Calculated properties

We ran r²SCAN+rVV10 on Hg₂CdTe₂Se (No. 36) and found that its occupation n_5d per Hg atom is 10, its mercury 5d band centre (filled states only, Fermi level at zero) is -6.85 eV, its occupation n_4d per Cd atom is 10, its cadmium 4d band centre (filled states only, Fermi level at zero) is -8.52 eV, its occupation n_5s per Te atom is 1.9 and its tellurium 5s band centre (filled states only, Fermi level at zero) is -11.16 eV.

When Hf2V3Ge (P63/mmc) is calculated with r2SCAN, the occupation n_4p per Ge atom is 3.3 and the germanium 4p band centre (filled states only, Fermi level at zero) is -3.29 eV.

We ran r²SCAN+U on Ba₃Fe₂RhO₉ (No. 186) and found that its occupation n_2p per O atom is 5.1 and its DOS-weighted average of E − E_VBM over occupied O 2p states is -2.30 eV.

We ran r2SCAN on Cu₇Au₃Ga₄ (No. 12) and found that its occupation n_3d per Cu atom is 9.8, its copper 3d band centre (filled states only, Fermi level at zero) is -3.19 eV, its occupation n_5d per Au atom is 9.6, its gold 5d band centre (filled states only, Fermi level at zero) is -5.21 eV, its occupation n_4s per Ga atom is 1.4 and its gallium 4s band centre (filled states only, Fermi level at zero) is -6.94 eV.

We ran r2SCAN on VRhIrZn (No. 216) and found that its occupation n_3d per Zn atom is 10 and its zinc 3d band centre (filled states only, Fermi level at zero) is -7.60 eV.

When Sn3O2F2 (Pnma) is calculated with r²SCAN+rVV10, the occupation n_2p per F atom is 5.6 and the DOS-weighted average of E − E_VBM over occupied F 2p states is -4.31 eV.

When Sc₄MgGa₅ (No. 123) is calculated with r2SCAN, the occupation n_3d per Sc atom is 1.9, the scandium 3d band centre (filled states only, Fermi level at zero) is -2.05 eV, the occupation n_4s per Ga atom is 1.3, the gallium 4s band centre (filled states only, Fermi level at zero) is -6.69 eV, the occupation n_4p per Ga atom is 2.5 and the gallium 4p band centre (filled states only, Fermi level at zero) is -2.86 eV.

We ran r2SCAN on VIrGa (No. 189) and found that its occupation n_4p per Ga atom is 2.5 and its gallium 4p band centre (filled states only, Fermi level at zero) is -4.10 eV.

We ran r²SCAN+U+rVV10 on Mn₂P₄O₁₃ (No. 15) and found that its occupation n_3d per Mn atom is 4.8, its DOS-weighted average of E − E_VBM over occupied Mn 3d states is -3.12 eV, its occupation n_3p per P atom is 1.1, its DOS-weighted average of E − E_VBM over occupied P 3p states is -5.86 eV, its occupation n_2p per O atom is 5.0 and its DOS-weighted average of E − E_VBM over occupied O 2p states is -3.25 eV.

When Hf₄CuP (No. 124) is calculated with r2SCAN, the occupation n_5d per Hf atom is 3.1, the hafnium 5d band centre (filled states only, Fermi level at zero) is -1.82 eV, the occupation n_3d per Cu atom is 9.6, the copper 3d band centre (filled states only, Fermi level at zero) is -3.67 eV, the occupation n_3p per P atom is 3.6 and the phosphorus 3p band centre (filled states only, Fermi level at zero) is -4.65 eV.

When ordered Mg₁.₅Zn₁.₅Ga₄ (No. 71) is calculated with r2SCAN, the occupation n_3d per Zn atom is 10, the zinc 3d band centre (filled states only, Fermi level at zero) is -8.04 eV, the occupation n_4s per Ga atom is 1.2, the gallium 4s band centre (filled states only, Fermi level at zero) is -6.61 eV, the occupation n_4p per Ga atom is 2.6 and the gallium 4p band centre (filled states only, Fermi level at zero) is -3.93 eV.

We ran r2SCAN on BaRhGa₂ (No. 63) and found that its occupation n_5p per Ba atom is 5.9, its barium 5p band centre (filled states only, Fermi level at zero) is -13.79 eV, its occupation n_4d per Rh atom is 8.5, its rhodium 4d band centre (filled states only, Fermi level at zero) is -2.37 eV, its occupation n_4s per Ga atom is 1.2 and its gallium 4s band centre (filled states only, Fermi level at zero) is -6.45 eV.

When Sr5Zn4Ga (P4/mmm) is calculated with r2SCAN, the occupation n_3d per Zn atom is 10, the zinc 3d band centre (filled states only, Fermi level at zero) is -7.20 eV, the occupation n_4s per Ga atom is 1.7, the gallium 4s band centre (filled states only, Fermi level at zero) is -5.63 eV, the occupation n_4p per Ga atom is 2.8 and the gallium 4p band centre (filled states only, Fermi level at zero) is -1.05 eV.

We ran r2SCAN on Sc2ZnSn (P4/mmm) and found that its occupation n_3d per Sc atom is 2.0, its scandium 3d band centre (filled states only, Fermi level at zero) is -1.64 eV, its occupation n_3d per Zn atom is 10, its zinc 3d band centre (filled states only, Fermi level at zero) is -7.34 eV, its occupation n_5s per Sn atom is 1.5 and its tin 5s band centre (filled states only, Fermi level at zero) is -8.02 eV.

When K2NpIr3O12 (R-3m) is calculated with r2SCAN, the occupation n_3p per K atom is 6.0, the potassium 3p band centre (filled states only, Fermi level at zero) is -13.16 eV, the occupation n_6d per Np atom is 1.6, the neptunium 6d band centre (filled states only, Fermi level at zero) is -4.33 eV, the occupation n_5f per Np atom is 3.6 and the neptunium 5f band centre (filled states only, Fermi level at zero) is -1.94 eV.

When Co₃Se₄O₁₀Cl₂ (No. 12) is calculated with r²SCAN+U, the occupation n_3d per Co atom is 7.2, the DOS-weighted average of E − E_VBM over occupied Co 3d states is -2.55 eV, the occupation n_4p per Se atom is 2.1, the DOS-weighted average of E − E_VBM over occupied Se 4p states is -5.19 eV, the occupation n_3p per Cl atom is 5.6 and the DOS-weighted average of E − E_VBM over occupied Cl 3p states is -2.23 eV.